Simulation summary

According to PBEsol, Ni at the Σ13 (510)[001] symmetric tilt grain boundary in bcc Mo (solute concentration at the boundary of 1 atom/0.76 nm²) (remark: only its sign in r2SCAN was checked against measurements) has a Rice-Wang ΔW_sep per solute, no solute migration to a better surface site after cleavage (< 0 embrittling) of 0.19 eV.